Compound, Space group, System, Theory, Ionization potential (IP) [eV]
K₆O₅Pb₂(203) surface, P-1, "outermost layer Pb (out of PbO), subsurface half a layer of K₁₂Pb₂O₈, O (out of PbO) and PbO, from the bulk band edges", r2SCAN meta-GGA, 3.40